Simulation summary

- CoNiGe [Pnma]: r²SCAN bulk modulus 182 GPa
- CuCrO4 [Imma]: r2SCAN+rVV10 bulk modulus 69 GPa
- Na5O6Re [C2/m]: r²SCAN bulk modulus 65 GPa
- IrPt4 [R-3m]: r²SCAN bulk modulus 290 GPa
- Nb5Pt [Cmmm]: r²SCAN bulk modulus 199 GPa
- Sr2OTe [Cmcm]: r2SCAN+rVV10 bulk modulus 45 GPa
- CaSi3Sr4 [I4/mcm]: r²SCAN bulk modulus 36 GPa
- IrNbRhW [I-4m2]: r²SCAN bulk modulus 295 GPa
- Y4Rh12Si [Im-3m]: r²SCAN bulk modulus 177 GPa
- Hf2MnIr [Fm-3m]: r²SCAN bulk modulus 203 GPa
- MnPtCu2 [I4/mmm]: r²SCAN bulk modulus 167 GPa
- BaO17V10 [C2/c]: r2SCAN+U bulk modulus 176 GPa